Simulation summary

vitreous LaAlO₃, one Ne atom, at one cell's bottleneck, in a ring of 1 Al, 3 La and 4 O atoms, centred 1.68 Å from the nearest atom of the undisturbed glass, closest contact Ne to O 2.40 Å; PBE0-D3(BJ) on r2SCAN+rVV10 geometries (remark: not checked against measurements; a learned potential made the glass; bonds of the glass change; a structure isn't fully relaxed; a lower site may be missing); Ea for diffusion (highest transition state on the easiest route through the glass vs. the most stable site): 1.22 eV
vitreous Al₂SiO₅, one Ne atom, at one cell's bottleneck, in a ring of 4 Al, 2 Si and 6 O atoms, centred 1.43 Å from the nearest atom of the undisturbed glass, closest contact Ne to O 2.23 Å; rev-vdW-DF2 on r2SCAN+rVV10 geometries (remark: not checked against measurements; a learned potential made the glass; counted from a lower form of the glass); Ea for diffusion (highest transition state on the easiest route through the glass vs. the most stable site): 1.98 eV